monoclinic Ca₂Ir₂RuAu in C2/m by hybrid DFT (HSE06) (remark: doubtful: the cell and its end members may not have kept one structure) -> excess enthalpy over a mechanical mixture of Imma CaIrAu and Imma CaIrRu -7.643 meV per atom
monoclinic Ca₄Ir₄Ru₃Au in P2/m by DFT (r2SCAN) (remark: doubtful: the cell and its end members may not have kept one structure) -> excess enthalpy over a mechanical mixture of Imma CaIrAu and Imma CaIrRu -15.87 meV per atom